[RPBE//r2SCAN+rVV10] H-terminated Si(111) (one H per top Si atom) with 1.7 HCl per nm² adsorbed, reaction HCl(g) → HCl(surface, split or whole), 1.15 nm² cell (remark: r2SCAN+rVV10 missed its lab check on metals; a rebuilt layer, which a real surface needn't reach): average ΔE of reaction over the coverage range from zero to the present coverage = -0.10 eV, mean differential reaction energy over the coverage step from 0.9 per nm² to this coverage = -0.23 eV